Compound & Space group & Method & Result \\
\hline
Hf2Pt2InBi & I-42d & r²SCAN & rms displacement along one axis at 298 K (Hf) 0.065 Å; rms displacement along one axis at 298 K (Pt) 0.067 Å; rms displacement along one axis at 298 K (In) 0.072 Å; rms displacement along one axis at 298 K (Bi) 0.068 Å \\
perovskite KMgF3 & Pm-3m & r²SCAN & rms displacement along one axis at 298 K (K) 0.104 Å; rms displacement along one axis at 298 K (Mg) 0.073 Å; rms displacement along one axis at 298 K (F) 0.102 Å \\
Mg$_3$Si$_2$O$_5$(OH)$_4$ & P31m & r²SCAN+rVV10 & rms displacement along one axis at 298 K (Mg) 0.081 Å; rms displacement along one axis at 298 K (H) 0.165 Å; rms displacement along one axis at 298 K (Si) 0.068 Å; rms displacement along one axis at 298 K (O) 0.085 Å \\
defect chalcopyrite magnesium gallium selenide & - & r²SCAN+rVV10 & rms displacement along one axis at 298 K (Mg) 0.119 Å; rms displacement along one axis at 298 K (Ga) 0.106 Å; rms displacement along one axis at 298 K (Se) 0.107 Å \\
BaY$_6$Si$_3$B$_6$O$_{24}$F$_2$ & P3m1 & r²SCAN & rms displacement along one axis at 298 K (Ba) 0.081 Å; rms displacement along one axis at 298 K (Y) 0.063 Å; rms displacement along one axis at 298 K (Si) 0.062 Å; rms displacement along one axis at 298 K (B) 0.066 Å; rms displacement along one axis at 298 K (O) 0.076 Å; rms displacement along one axis at 298 K (F) 0.090 Å \\
Cs3(HSeO4)(SeO4) & P21/m & r²SCAN & rms displacement along one axis at 298 K (Cs) 0.156 Å; rms displacement along one axis at 298 K (H) 0.194 Å; rms displacement along one axis at 298 K (Se) 0.129 Å; rms displacement along one axis at 298 K (O) 0.170 Å \\
BaPdSe$_2$ & Cmcm & r²SCAN+rVV10 & rms displacement along one axis at 298 K (Ba) 0.127 Å; rms displacement along one axis at 298 K (Pd) 0.108 Å; rms displacement along one axis at 298 K (Se) 0.112 Å \\
calcium bismuthide & P$\bar{3}$m1 & r²SCAN+rVV10 & rms displacement along one axis at 298 K (Ca) 0.142 Å; rms displacement along one axis at 298 K (Bi) 0.129 Å \\
zinc fluoroborate & C2/c & r²SCAN+rVV10 & rms displacement along one axis at 298 K (Zn) 0.162 Å; rms displacement along one axis at 298 K (B) 0.153 Å; rms displacement along one axis at 298 K (F) 0.172 Å \\
SrBiO3 & R3 & r²SCAN & rms displacement along one axis at 298 K (Sr) 0.094 Å; rms displacement along one axis at 298 K (Bi) 0.078 Å; rms displacement along one axis at 298 K (O) 0.109 Å \\
Sr$_3$LaNb$_3$O$_{12}$ & R3 & r²SCAN & rms displacement along one axis at 298 K (Sr) 0.092 Å; rms displacement along one axis at 298 K (La) 0.080 Å; rms displacement along one axis at 298 K (Nb) 0.062 Å; rms displacement along one axis at 298 K (O) 0.099 Å \\
zinc thiogallate & P$\bar{4}$2m & r²SCAN & rms displacement along one axis at 298 K (Zn) 0.105 Å; rms displacement along one axis at 298 K (Ga) 0.095 Å; rms displacement along one axis at 298 K (S) 0.096 Å \\
L12 Cu$_3$Au & - & r²SCAN & rms displacement along one axis at 298 K (Cu) 0.089 Å; rms displacement along one axis at 298 K (Au) 0.076 Å \\
Sr2NF & Fd-3m & r²SCAN & rms displacement along one axis at 298 K (Sr) 0.086 Å; rms displacement along one axis at 298 K (N) 0.092 Å; rms displacement along one axis at 298 K (F) 0.136 Å \\
YScIrO6 & P-31c & r²SCAN & rms displacement along one axis at 298 K (Y) 0.073 Å; rms displacement along one axis at 298 K (Sc) 0.075 Å; rms displacement along one axis at 298 K (Ir) 0.058 Å; rms displacement along one axis at 298 K (O) 0.082 Å \\
YVF$_5$ & C2/c & r²SCAN+U & rms displacement along one axis at 298 K (Y) 0.076 Å; rms displacement along one axis at 298 K (V) 0.076 Å; rms displacement along one axis at 298 K (F) 0.133 Å \\
Ba$_6$PtTi$_5$O$_{18}$ & P3m1 & r²SCAN & rms displacement along one axis at 298 K (Ba) 0.079 Å; rms displacement along one axis at 298 K (Pt) 0.053 Å; rms displacement along one axis at 298 K (Ti) 0.069 Å; rms displacement along one axis at 298 K (O) 0.082 Å \\
BaAu$_2$P$_4$ & Fddd & r²SCAN & rms displacement along one axis at 298 K (Ba) 0.142 Å; rms displacement along one axis at 298 K (Au) 0.115 Å; rms displacement along one axis at 298 K (P) 0.114 Å \\
lanthanum gallium silicate & P3 & r²SCAN & rms displacement along one axis at 298 K (La) 0.083 Å; rms displacement along one axis at 298 K (Ga) 0.085 Å; rms displacement along one axis at 298 K (Si) 0.079 Å; rms displacement along one axis at 298 K (O) 0.108 Å \\
DyP$_5$ & P2$_1$/m & r²SCAN & rms displacement along one axis at 298 K (Dy) 0.079 Å; rms displacement along one axis at 298 K (P) 0.083 Å \\
La$_2$O$_2$(SeO$_4$) & C2/c & r²SCAN & rms displacement along one axis at 298 K (La) 0.077 Å; rms displacement along one axis at 298 K (Se) 0.077 Å; rms displacement along one axis at 298 K (O) 0.102 Å \\
BiIn$_2$S$_4$ & P4/nnc & r²SCAN+rVV10 & rms displacement along one axis at 298 K (Bi) 0.120 Å; rms displacement along one axis at 298 K (In) 0.133 Å; rms displacement along one axis at 298 K (S) 0.126 Å \\
(H$_3$O)Nd(SO$_4$)$_2$ & P2$_1$/c & r²SCAN+rVV10 & rms displacement along one axis at 298 K (Nd) 0.082 Å; rms displacement along one axis at 298 K (H) 0.208 Å; rms displacement along one axis at 298 K (S) 0.085 Å; rms displacement along one axis at 298 K (O) 0.115 Å \\
Ag2MnSnS4 & I-4 & r²SCAN & rms displacement along one axis at 298 K (Ag) 0.189 Å; rms displacement along one axis at 298 K (Mn) 0.134 Å; rms displacement along one axis at 298 K (Sn) 0.114 Å; rms displacement along one axis at 298 K (S) 0.132 Å \\